Simulation summary

compound; system; theory; remark; Ir-for-Si substitution energy vs. solid iridium and silicon [eV]; energy change on moving the impurity to this site from an equivalent site 5.0 Å below the surface [eV]
single Ir_Si defect in the first atomic layer of TiSi(210) (Si/Ti termination); a > c > b; r2SCAN+rVV10 on rescaled rev-vdW-DF2 geometries; the same calculation in rev-vdW-DF2 missed its lab check on pure metals; 1.17; 0.47